compound & system & theory & remark & segregation energy at the most stable site, relative to a substitutional site in bulk TiSi$_2$ (negative = favorable segregation) [eV] \\
\hline
Ru occupying an interfacial Si site in the coherent C54 TiSi$_2$(001)/O-terminated α-quartz SiO$_2$(0001) heterostructure & a single solute atom per 0.59 nm², 1:1 in-plane cell ratio, misoriented by 0.1°, SiO$_2$ strained -2.9%/-3.4%, shortest axis taken as a and longest as c & DFT (PBEsol) & not checked against measurements; an idealized interface, with no sites tried inside the SiO2 & -1.83 \\